DFT results

Task: estimate the r²SCAN result for ScNb₂MoC₃H (R3m).
Answer: density 6.76 g/cm³, cohesive energy 6.48 eV/atom and states at Fermi level 0.345 per eV per atom

Q: What does r²SCAN give for GaBP₂ (P4̄m2)?
A: The net magnetic moment is 0.00 μB per atom.

Q: What does r2SCAN+rVV10 give for Li₂BeSe₂ (Ibam)?
A: The shear modulus is 22 GPa and the Young's modulus is 57 GPa.

Task: estimate the Boltzmann equation in r2SCAN+U result for NaFePtO4 (P2/m) (temperature: 300).
Answer: mean width of the phonons, as a share of their frequency, in r2SCAN+U at 300 K 2.3 % and share of the lattice thermal conductivity that is tunnelling between modes at 300 K by the Boltzmann equation in r2SCAN+U 1.77 %